First-principles data

Within r²SCAN and r²SCAN+rVV10, MgCd3Te4 [Amm2] is found to have a total (electronic + ionic) dielectric constant of 9.5. Within r2SCAN, K3SiF7 [P4/mbm] is found to have a total (electronic + ionic) dielectric constant of 7.5.